formula; space group; observed; theory; result
Sn3Pd2Ca2; C2/m; -; DFT (r2SCAN); states at Fermi level with spin-orbit coupling 0.42 per eV per atom
Cr6P7O24; P21/m; -; r2SCAN+U; net magnetic moment 0.00 μB per atom
NiBiAs; Pmn21; -; DFT (r2SCAN); "interband ε2 (0.5 eV) 52; interband ε2 (0.75 eV) 46; interband ε2 (1 eV) 35; interband ε2 (1.25 eV) 36; interband ε2 (1.5 eV) 40; interband ε2 (2 eV) 29"
Sc2BaF8; C2/m; -; r2SCAN shifted to the HSE06 gap; "onset of direct absorption at 1 per μm 8.23 eV; computed onset above band gap 0.20 eV; onset of direct absorption at 10 per μm 8.69 eV; direct absorption at 589 nm 0.00 per μm; efficiency of an ideal solar cell 0.5 μm thick by direct absorption 0.0 %"
Ag3K7O8; P1; -; DFT (r2SCAN); "hole mass (at 6° from [1−10]) 8.4 m_e; hole mass (at 16° from c) 35 m_e"
CuCaLi3N2; Imma; -; hybrid DFT (HSE06); computed band gap 1.13 eV
Au2BaAs4; Fddd; -; hybrid DFT (HSE06); "computed least direct gap 0.87 eV; computed band gap with spin-orbit coupling 0.69 eV; computed least direct gap with spin-orbit coupling 0.87 eV"
Sn3Pd12Fe; P4/mmm; -; DFT (r2SCAN); "plasma frequency 2.75 eV; rms Fermi velocity 3.18 ×10⁵ m/s; resistivity times mean free path 25.1 ×10⁻¹⁶ Ω m²; lowest plasma frequency 2.48 eV; highest plasma frequency 2.88 eV; resistivity times mean free path along best axis 23.4 ×10⁻¹⁶ Ω m²"
silver antimony selenide; C2/c; AgSbSe2 (Fm-3m): formation enthalpy = -91 kJ/mol, or -0.236 eV/atom (298 K, EMF); r2SCAN+rVV10; formation energy -0.23 eV per atom
PaNi2Rb3O6; C2/m; -; r2SCAN+U; "electron density of states mass 15 m_e; effective density of conduction states at 300 K 1.5e+21 per cm³; distance to the next conduction band of its spin 0.10 eV; distance to the conduction bottom of the other spin 0.01 eV; hole mass 4.0 m_e; hole density of states mass 3.2 m_e"
GaKOS; Pmc21; -; DFT (r2SCAN); computed least direct gap 3.26 eV
ZnPt2ScBa; I-4m2; -; DFT (r2SCAN); resistivity times mean free path along worst axis 21.8 ×10⁻¹⁶ Ω m²
Bi2AlLiFr2; Ibam; -; r2SCAN+rVV10; "mean Bader charge (Fr) 0.66 e; mean Bader charge (Li) 0.87 e; mean Bader charge (Al) 1.33 e; mean Bader charge (Bi) -1.76 e"
SrAg7F12; Cm; -; DFT (r2SCAN); largest spin moment within a sphere 0.48 μB
Mg5InSn4; P4/mmm; -; DFT (r2SCAN); "interband ε2 (0.5 eV) 49; interband ε2 (0.75 eV) 21; interband ε2 (1 eV) 7.6; interband ε2 (1.25 eV) 2.7; interband ε2 (1.5 eV) 1.3; interband ε2 (2 eV) 2.2"
ZnCu2O4; I41/a; -; DFT (r2SCAN); "field gradient Vzz (Cu) -19.0 ×10²¹ V/m²; field gradient's asymmetry (Cu) 0.09; quadrupole coupling size (Cu) 101 MHz; highest NQR line (Cu) 50.6 MHz; field gradient Vzz (Zn) -1.70 ×10²¹ V/m²; field gradient's asymmetry (Zn) 0.00"
Rb2FrBr3; P-3m1; -; r2SCAN+rVV10; distance to the next valence band 0.00 eV
TiCe2Na3Se6; C2/m; -; hybrid DFT (HSE06); computed least direct gap 2.18 eV
ordered ScMg0.8Zn0.2; P4/mmm; -; DFT (r2SCAN); "mean Bader charge (Sc) 1.02 e; mean Bader charge (Mg) -0.76 e; mean Bader charge (Zn) -2.03 e"
Mn2NaSb3O6; C2/m; -; hybrid DFT (HSE06); computed band gap 0.00 eV
Sn8Ba3Li4; C2/m; -; DFT (r2SCAN); "mean Bader charge (Li) 0.85 e; mean Bader charge (Ba) 1.26 e; mean Bader charge (Sn) -0.90 e"
Al2LiPN4; I-42m; -; DFT (r2SCAN); bulk modulus 188 GPa
SnCo2Y6; Immm; -; DFT (r2SCAN); "nearest neighbours (Co–Co) 2.17 Å; nearest neighbours (Y–Co) 2.81 Å; nearest neighbours (Y–Sn) 3.08 Å"
ZrS3; Cmcm; -; r2SCAN+rVV10; volume 21.3 Å³ per atom